First-principles data

[r2SCAN+rVV10] Cl-covered Ta(110) (4.9 Cl atoms per nm² on the terrace), etch step *TaOCl2 + *Cl → TaOCl3(g) (the Ta is an adatom, and takes Cl from the terrace), 1.23 nm² supercell: zero-point correction to the activation barrier = -0.01 eV, ΔZPE for the step to the separated products = -0.01 eV
[DFT (PBEsol)] oxygen-deficient Al-doped rutile TiO2 (2 Ti-site Al and 1 O vacancy in 8 f.u.), most stable configuration found, (101)-oriented film at 50% of the strain needed to lattice-match SnO2, P1 symmetry, axes of the ideal rutile cell (remark: not checked against measurements; the film keeps a shear from its dopants' order): a-axis lattice constant = 4.640 Å, cell parameter along the b axis = 4.659 Å, c-axis length = 2.929 Å
[PBEsol ΔSCF on HSE06 geometries] GaN capped with SiO2 on its polar surfaces, N atom (bonded to 1 Ge at 1.87 Å and 3 Ga at 1.97 to 2.02 Å; bonded to the added Ge; 1.4 Å into the GaN from the interface at the Ga face (0001) of GaN) at a Ga dangling bond (backed by three N) with Ge in place of the Ga (charge +1; spin moment 1 μB; 0.7 Å into the GaN from the interface at the Ga face (0001) of GaN) in a stack (remark: atoms' shifts narrowly missed their lab check; one small model of the interface): initial-state part of the defect-induced N 1s BE shift (same atom, with vs. without the defect) = 1.08 eV, contribution of final-state screening to the nitrogen 1s XPS shift compared with the same atom without the defect = -0.19 eV
[r2SCAN+rVV10] a bilayer of MoSiGeN4 (N-Ge-N-Mo-N-Si-N from the bottom) on WSi2N4 with its upper layer shifted 5/12 of the cell's long diagonal from AbBcBbA AbBcBbA stacking, sites lettered from the bottom, anions in capitals, strained to a common lattice, AbBcBbA BcCaCcB is at 1/3 (remark: not checked against measurements): energy referenced to the AbBcBbA BcCaCcB stacking configuration = 8.38 meV per unit cell, interlayer distance between facing atomic planes = 2.959 Å, potential step (top vacuum minus bottom vacuum) = 660.5 mV
[HSE06 on r2SCAN geometries] amorphous Ga2O3 (a-Ga2O3), O atom (bonded to 3 Ga; 3.79 Å from the defect) at interstitial H (charge +1; as a hydroxyl; nearest metals Ga at 2.4 Å, Ga at 2.5 Å, Ga at 2.8 Å, Ga at 3.0 Å and Ga at 3.1 Å) (remark: such values missed their lab check; a learned potential made the glass; includes a lasting rearrangement of the glass; the sign means little, as η is near 1): electric quadrupole coupling constant C_Q of the O-17 nucleus = 4.80 MHz
[RPBE//rev-vdW-DF2] reaction Co(acac)3* → Co(acac)2* + acac* on Co/Si-terminated CoSi(100) precovered with 14.1 Si per nm², 1.56 nm² cell, acac: acetylacetonate (remark: the surface itself rearranges; the reactant is unbound in this method, so this means little; the top lies below the separated reactants or products): activation barrier relative to the adsorbed reactant = -0.46 eV
[DFT (r2SCAN)] amorphous Ga-Zn oxide (Ga:Zn = 1:2), Ga atom (with a share of the trapped electrons; neighbours O at 1.84, 1.91 and 1.94 Å; nearest metal Ga at 2.47 Å; 2.56 Å from the defect) at interstitial H (charge -1; as a hydroxyl; nearest metals Zn at 2.4 Å, Zn at 2.5 Å, Ga at 2.6 Å, Zn at 2.7 Å and Ga at 3.2 Å) (remark: not checked against measurements; a learned potential made the glass; the structure isn't a minimum in HSE06; metals trap two of the electrons, and in HSE06 such forms are almost never as stable as charge +1; includes a lasting rearrangement of the glass; without the cell's charged background, about 0.2 eV higher per unit of positive charge; with the core hole its sign may differ): Ga 1s XPS binding energy shift (initial-state approximation) referenced to the mean of all Ga sites in the defect-free film = 0.36 eV, initial-state gallium 1s core-electron binding energy minus that of the same atom without the defect = 1.03 eV
[r2SCAN on r2SCAN+rVV10 geometries] pristine β-Si3N4(0001), W atom (bonded to 4 N, and to 3 N of the surface) of intact adsorbed W(NtBu)2(NMe2)2, coverage 0.67 × 10¹⁴ cm⁻² (remark: the surface is metastable, as it has a lower form; partly dissociated, with a bond stretched by over 18%; less sure, as electrons probably drifted into a level that the hole pulls down): Bader atomic charge q(W) in the core-hole final state, hole charge counted = 2.13 e, screening electrons gained by the adsorbate with the core hole (Bader count, which overstates charge transfer) = 0.52
[DFT (r2SCAN)] substitutional Pb at the Σ5(210)[001] symmetric tilt grain boundary in fcc Cu, 0 K tensile test normal to the GB at fixed cross section, one Pb solute per 0.14 nm² of GB, bicrystal model with 30 sites, 3.6 Å smallest width and 12 Å GB spacing, elongation relative to the clean bicrystal, tension positive (remark: not fully relaxed): normal stress σ at a strain of 24% = 5.9 GPa, normal stress σ at a strain of 27% = 6.1 GPa
[PBEsol at r2SCAN's lattice] zincblende AlAs [F-43m], interstitial H next to a vacancy on the As sublattice, charge +2, C3v symmetry, local vibrational mode: the highest of 3, mainly a stretch of Al-H: harmonic wavenumber for a supercell of 64 lattice sites with single-k-point sampling = 1412 cm⁻¹
[hybrid DFT (HSE06)] 4H-SiC [P63mc], P-on-Si substitution next to a Mg-on-Si substitution, 4H polytype, charge 0, spin 1/2, on the quasi-cubic site of Si and the quasi-cubic site of Si, about C1 symmetry, nucleus: C with 4 Si at 1.88 to 1.90 Å, 2.88 Å from the atom with the most spin: principal ¹³C hyperfine coupling constant of smallest magnitude = 10.3 MHz, ¹³C hyperfine tensor eigenvalue with the second-largest absolute value = 10.5 MHz, A(¹³C) principal value (largest in magnitude) = 28.9 MHz, core spin-polarisation contribution to the ¹³C Fermi contact term = -6.54 MHz
[DFT (r2SCAN)] an O vacancy with added H near the interface of amorphous Al2O3 on amorphous SiO2, 5.2 Å into the amorphous Al2O3 from interface 1 (remark: one site in one model; includes a wider rearrangement of the stack; a lower structure may be missing; the passivant doesn't stay bonded at the defect; its depth differs with its charge; not checked against measurements): H dissociation energy to interstitial H 2.1 Å into a-Al2O3, EF at the VBM of a-Al2O3 = 1.35 eV